DFT results

the Co monomer on Ta(110) with a quarter of the first-layer atoms replaced by Cu was studied in GGA-PBEsol (remark: the same calculation in r2SCAN+rVV10 missed its lab check on metal adatoms; the adatom is metastable, as it's lower once it enters or rearranges the surface; functionals disagree on its spin; the added element's arrangement is assumed), where its adatom binding energy relative to the free atom (negative = bound) equals -5.297 eV. oxygen vacancy with incorporated sulfur near the interface between amorphous HfO₂ and the amorphous In₂O₃ beneath it (0.6 Å into the amorphous In2O3 from interface 1) was studied in HSE06 (remark: one site in one model; the passivant doesn't stay bonded at the defect), where its integrated spin density in charge state +6 equals 0.00 μ_B, its nearest-neighbor distance of the S atom, to O, charge state +6 equals 1.522 Å and its partial charge of the sulfur atom from intrinsic atomic orbitals, charge state +6 equals 1.70 e. Within PBEsol ΔSCF on r2SCAN+rVV10 geometries, a surface Si atom (bonded to 3 C, and to N of the adsorbate; 0.1 Å below the adsorbate-free surface's top heavy atom) beside reacted SiMe3(NMe2) (split into C4H12NSi (on C and Si) and CH3 (on Si)) on clean 4H-SiC(11-20) surface (coverage 0.93 per nm²) (remark: its lab check passed, but had no case like this; other products may be lower) is found to have an E_B(Si 2p3/2) (adsorbate-free surface E_vac = 0, calibrated to one experimental line) of 105.66 eV and an E_B(Si 2p3/2) − E_B(substrate Si 2p3/2) of 0.09 eV. Within LAK on r2SCAN geometries, a Zn atom (bonded to 4 O at 1.91 to 2.21 Å) in a-In-Zn-O (cation ratio In:Zn = 1:1) (defect-free, quenched sample 5) (remark: such values missed their lab check; a learned potential made the glass) is found to have a ⁶⁷Zn NMR quadrupolar coupling parameter C_Q of 37.2 MHz. Within HSE06, carbon on the boron site next to interstitial hydrogen (C_B–Hᵢ) in boron nitride [F-43m, cubic] (charge +1, spin 1/2, about C3v symmetry, nucleus: B with 4 N at 1.54 to 1.62 Å, 2.58 Å from the atom with the most spin, mean of 6 alike) (remark: in a test radical the isotropic part was over 25% off the all-electron value) is found to have a smallest-magnitude principal value of the ¹¹B hyperfine tensor of 2.19 MHz, a boron-11 HFC principal value (second largest in magnitude) of 2.48 MHz, a ¹¹B hyperfine tensor eigenvalue of largest magnitude of 5.83 MHz and a part of the ¹¹B hyperfine constant a_iso due to core-electron spin polarization of -0.47 MHz. Within ωB97M-V//r2SCAN+rVV10, the ligand transfer O* + POCl3 → O-POCl2* + Cl*, which hands Cl to a top Zn atom (originally bonded to 3 O) on clean wurtzite ZnO(10-10) surface (1.34 nm² cell) (remark: not checked against measurements) is found to have an activation energy E_a, referenced to the adsorbed state of 0.19 eV, an energy of the transition state relative to the isolated reactants of -0.93 eV and an E_b,rev of 2.79 eV. Within rev-vdW-DF2, surface-bound CH₃CHCHN(CH₃)CH₃ on aluminum-terminated Ni₂Al₃(10-11) is found to have a shortest adsorbate-to-substrate C–Al bond distance of 2.06 Å, a shortest adsorbate-to-substrate N–Al bond distance of 2.11 Å, a longest C-C bond length in the adsorbate of 1.55 Å and a longest C-N bond length in the adsorbate of 1.54 Å. Within RPBE on rescaled PBEsol geometries, the solute element Cu at the (111)-oriented free surface of aluminum [Fm-3m, cubic] (unreconstructed, with the B step (close-packed, with a triangular microfacet), on the vicinal (332) surface with terraces 13.1 Å wide, one Cu per 8.5 Å of step) (remark: the same calculation in r2SCAN+rVV10 missed its lab check) is found to have an energy gain on moving from the preferred terrace site to the preferred step site (positive if more stable at the step) of 0.18 eV, a step energy change Δβ per unit length (Cu moved from terrace to step) of -21 meV/Å, a log10 of the step-to-terrace site occupancy ratio (most stable site of each, dilute Boltzmann estimate at 25 °C) of 3.1, a log10 of the step-to-terrace site occupancy ratio (most stable site of each, dilute Boltzmann estimate at 200 °C) of 1.9 and a log10 of the step-to-terrace site occupancy ratio (most stable site of each, dilute Boltzmann estimate at 400 °C) of 1.4. The band of the O-H stretch of OH bonded to two Al (the lower in wavenumber of 2 such; one mode per cell) at the reacting site before the step O-H* + SiPh(OMe)3 → O-SiPh(OMe)2* + MeOH on hydroxylated α-Al2O3(0001), with 15.3 bridging OH per nm² (1.4 nm² cell) was studied in rev-vdW-DF2, where its mean length of the bonds involved in the stretch equals 0.972 Å. Solute La atoms in nickel monosilicide [Pnma, orthorhombic] (rich limits set by the pure elements or spontaneous vacancies, ignoring other compounds) was studied in optB86b-vdW on r2SCAN geometries (remark: the same calculation in r2SCAN missed its lab check; may not be converged with the cell's size; this route is in doubt), where its Q (V_Si mechanism, equilibrium, Ni-rich, from the most stable site) equals 0.45 eV and its equilibrium E_a for Si-vacancy-assisted diffusion from the ground-state site, Si-rich equals 1.43 eV. Within PW6B95-D3(BJ)//ωB97X-D3(BJ), the vapor-phase conversion of Ru(CO)₃ into RuH(SiCl₃)(CO)₃ via SiHCl₃ oxidative addition (remark: the same calculation in ωB97M-V missed its lab check on transition metals' reaction enthalpies) is found to have a ΔH_r(T = 298 K) of -178.5 kJ/mol. Ag [Fm-3m] (in tension along [211], other stresses relaxed) was studied in r²SCAN (remark: past the first instability in r2SCAN), where its relative change in volume ΔV/V_0 under 10% tensile strain equals 3.3 %, its relative change in volume ΔV/V_0 under 12.5% tensile strain equals 4.1 %, its relative change in volume ΔV/V_0 under 15% tensile strain equals 4.9 %, its relative change in volume ΔV/V_0 under 17.5% tensile strain equals 5.7 % and its relative change in volume ΔV/V_0 under 20% tensile strain equals 6.4 %.